Computed values

Si2Cl6 adsorption on clean P4_2/mnm TiO2(110), coverage 0.87 per nm², reacted: split into Si2Cl4 (on O) and 2 × Cl (on Ti), 2 Si-Cl bonds opened by ωB97M-V//r2SCAN+rVV10 (remark: not checked against measurements; depends on the slab's thickness; other products may be lower) => ΔE_ads, reactive, from the gas phase (exothermic < 0) -3.47 eV
SF4 adsorbed on bare α-Al2O3(0001), coverage 0.73 per nm², reacted: split into SF3 (on O) and F (on Al), 1 S-F bond opened by ωB97M-V//r2SCAN+rVV10 (remark: not checked against measurements; other products may be lower) => ΔE_ads, reactive, from the gas phase (exothermic < 0) -1.93 eV
HfCl4 adsorbed on bare β-Si3N4(10-10), coverage 0.76 per nm², reacted: split into HfCl2 (on N and Si) and 2 × Cl (on Si), 2 Hf-Cl bonds opened by rev-vdW-DF2//r2SCAN+rVV10 (remark: not checked against measurements; other products may be lower) => ΔE_ads, reactive, from the gas phase (exothermic < 0) -5.93 eV
Si2Cl6/a-InGaZnO4 with 6.9 surface OH groups per nm², coverage 0.86 per nm², reacted: split into Si2Cl5 (on O) and Cl (on Ga), 1 Si-Cl bond opened by r2SCAN+rVV10 (remark: not checked against measurements; one small patch, and a learned potential made the glass; the surface is metastable, as it has a lower form; other products may be lower) => ΔE_ads, reactive, from the gas phase (exothermic < 0) -2.46 eV
methanol/Ti(0001) adsorption system with a clean substrate surface, coverage 0.84 per nm², reacted: split into CH3O (on Ti) and H (on Ti), 1 O-H bond opened by vdW-DF2 (remark: the same calculation in r2SCAN+rVV10 missed its lab check; other products may be lower) => ΔE_ads, reactive, from the gas phase (exothermic < 0) -3.75 eV
acetic acid adsorbed on Si0.5Ge0.5(100)-(2×1), with one H on each dimer atom, coverage 0.82 per nm², reacted: C2H5O2 (with H from the surface, on Si) by ωB97M-V//r2SCAN+rVV10 (remark: not checked against measurements; one random arrangement of the alloy; other products may be lower) => ΔE_ads, reactive, from the gas phase (exothermic < 0) -1.20 eV
Hf(OEt)4 adsorbed on amorphous SiO2 with 4.1 OH per nm², coverage 0.34 per nm², reacted: split into HfC6H15O3 (on O) and C2H5O (on Si), 1 Hf-O bond opened by rev-vdW-DF2//r2SCAN+rVV10 (remark: the same calculation in r2SCAN+rVV10 missed its lab check; one small patch, and a learned potential made the glass; counts from the monomer, though the vapour can be largely dimers; the surface is metastable, as it has a lower form; other products may be lower) => ΔE_ads, reactive, from the gas phase (exothermic < 0) -1.68 eV
SiH4 on the clean wurtzite ZnO(10-10) surface, coverage 0.75 per nm², reacted: split into SiH3 (on O) and H (on Zn), 1 Si-H bond opened by ωB97M-V//r2SCAN+rVV10 (remark: not checked against measurements; other products may be lower) => ΔE_ads, reactive, from the gas phase (exothermic < 0) -1.69 eV
MeCHO adsorbed on Co(0001), with a full layer of H in fcc hollows, coverage 1.19 per nm², reacted: C2H5O (with H from the surface, on Co) by r2SCAN+rVV10 (remark: not checked against measurements; other products may be lower) => ΔE_ads, reactive, from the gas phase (exothermic < 0) -1.15 eV
SiMe3(OH) adsorbed on bare cubic TaN(100), distorted, coverage 0.65 per nm², reacted: split into SiC3H9 (on N) and OH (on Ta), 1 Si-O bond opened by rev-vdW-DF2 (remark: the same calculation in r2SCAN+rVV10 missed its lab check; the thin slab distorts; the surface is metastable, as it has a lower form; other products may be lower) => ΔE_ads, reactive, from the gas phase (exothermic < 0) -1.26 eV
Cl2 adsorbed on the clean Al(111) surface, coverage 0.91 per nm², reacted: split into 2 × Cl (on Al), 1 Cl-Cl bond opened by r2SCAN+rVV10 (remark: this method missed its lab check) => ΔE_ads, reactive, from the gas phase (exothermic < 0) -4.57 eV
PCl3 on hydroxylated monoclinic ZrO2(-111) with 4.5 bridging OH per nm², coverage 0.75 per nm², reacted: split into PCl (on O) and 2 × Cl (on Zr), 2 P-Cl bonds opened by r2SCAN+rVV10 (remark: not checked against measurements; other products may be lower) => ΔE_ads, reactive, from the gas phase (exothermic < 0) -2.08 eV